Zr16Mo4C19 (space group R3m), no spin by r2SCAN meta-GGA -> V/N 12.8 Å³/atom
Ni6SnSi (space group P4/mmm), (001) surface plane by r2SCAN meta-GGA -> surface energy γ 1.89 J/m²
K2AgAs (space group Cmcm) by r²SCAN+rVV10 -> net magnetization 0.00 μ_B/atom
AgIn4AlSe8 (space group P2) by r²SCAN+rVV10 -> V/N 27.5 Å³/atom
BaGaF5 (space group P212121) by r²SCAN+rVV10 -> bulk modulus K 57 GPa
La2MgAl3 (space group R-3m), (12-32) surface by r²SCAN+rVV10 -> surface energy γ 1.27 J/m²
KSr2Si4O10F (space group P-1) by r2SCAN meta-GGA -> calculated density 3.28 g cm⁻³, energy above the lowest-energy combination of other phases -5 meV atom⁻¹, energy of cohesion 6.08 eV atom⁻¹
YZr4N4 (space group I4/m), (310) surface by r2SCAN meta-GGA -> electron work function 2.73 eV
chalcopyrite MgSnAs2 (space group I-42d) by vdW-DF3-opt2 -> V/N 27.9 Å³/atom
K2Zn(NH2)4 (space group P21/c) by HSE06 hybrid DFT -> theoretical band gap 3.72 eV
Sr5B4TeO14 (space group P4/mnc) by DD-r²SCANH with spin-orbit coupling -> offset of the lowest direct gap above the band gap computed with DD-r²SCANH 0.17 eV
β-CdP2 (space group P43212), Na on Cd's site by the study of a defect (r²SCAN, against HSE06's band edges) -> mid-gap defect formation energy in the most favourable chemical-potential limit 0.85 eV, mid-gap defect formation energy minimised over sites and allowed chemical potentials 0.85 eV
Tb3CuGeSe7 (space group P63), (10-10) surface plane by r2SCAN meta-GGA (remark: on (10−10), next to Se and Tb) -> ΔE‡_diss(H2*, r²SCAN) 1.37 eV, activation barrier Ea for dissociative adsorption of H2(g) calculated with the r2SCAN functional 1.158 eV, H2 dissociation TS energy (r2SCAN) 1.16 eV
YNbN2 (space group P63/mmc) by HSE06 hybrid DFT -> theoretical band gap 0.34 eV
Sc6Ni2In (space group Immm) by r2SCAN meta-GGA -> bulk modulus K 77 GPa
YGa6 (space group P4/nbm), (201) surface by RPBE (remark: on (201), C nearest to Ga, O to Ga and Y) -> RPBE dissociative adsorption energy of CO2 (adjacent fragments) 0.21 eV
YPtAl (space group Pnma), neutral Y-site vacancy (VY), Y-rich chemical potentials by r2SCAN meta-GGA -> formation energy 3.10 eV
Y4Mg3Sn (space group R-3m) by r²SCAN+rVV10 -> calculated density 4.26 g cm⁻³, energy above the lowest-energy combination of other phases 44 meV atom⁻¹, energy of cohesion 3.61 eV atom⁻¹, N(EF) 0.65 per eV per atom
TiS3 (titanium trisulfide) (space group P21/m) by QSGW -> theoretical band gap 1.23 eV; vs observed: band gap = 1.3 eV
NbNi2B2 (space group Pmmn), (001) surface plane by r2SCAN meta-GGA -> surface energy γ 2.29 J/m²
Ir4ZnGa3 (space group P4/mmm) by r2SCAN meta-GGA -> ΔHf -0.45 eV atom⁻¹
Ba3ZnO4 (space group Pnma) by the study of doping limits (r²SCAN, against HSE06's band edges) -> EF − EV at the p-type doping limit 0.64 eV, upper limit of the Fermi level under n-type doping, measured down from the CBM 1.83 eV
powellite (calcium molybdate), (001) surface plane by the study of adsorption in HSE06 (starting from r²SCAN's structures) -> DFT-HSE06 adsorption energy of atomic hydrogen 0.45 eV
ScHf3N4 (space group P63/mmc), spin polarization neglected by r2SCAN meta-GGA -> ΔHf -1.93 eV atom⁻¹
IrSi29N40 (space group P1) by r2SCAN meta-GGA -> theoretical band gap 0.94 eV
Sn16SeS31 (space group R3m), (02-21) surface by r2SCAN meta-GGA -> surface energy γ 0.40 J/m²
B2 TiCo (space group Pm-3m) by r2SCAN meta-GGA -> elongation of the equilibrium crystal habit 1, Wulff shape flatness 1, ⟨γ⟩_Wulff 2.345 J/m², formation energy ΔEf for a 5 nm crystallite -0.155 eV atom⁻¹, Wadell sphericity of the Wulff polyhedron 0.93
ScInN2 (space group Pna21), (100) surface by r2SCAN meta-GGA -> surface energy γ 1.53 J/m²
LiPtBi (space group F-43m), neutral Pt vacancy by r²SCAN with the RPA's correction -> RPA-corrected E_f(V_Pt) 0.88 eV
Al15C8SbS8 (space group C2) by HSEsol -> V/N 15.3 Å³/atom
wurtzite-derived cadmium germanium nitride by r2SCAN meta-GGA -> ΔHf -0.11 eV atom⁻¹
Hf5Al2C3 (space group R-3m), dilute Ge solute by r2SCAN meta-GGA -> enthalpy of solution of Ge substituting for C 1.59 eV, C-site substitutional solution enthalpy of Ge at solute saturation 3.02 eV, volume change per Ge atom substituting for C 14.2 Å^3